crystal  system  functional  result
gaseous RuOCl⁺  singlet, cation of: chlorooxoruthenium  ωB97X-D3(BJ)  zero-point energy 0.115 eV
gaseous F3NO  name: trifluoramine oxide  ωB97X-D3(BJ)  zero-point energy 0.437 eV; lowest harmonic vibrational frequency 420 cm^-1; highest vibrational frequency in the harmonic approximation 1769 cm^-1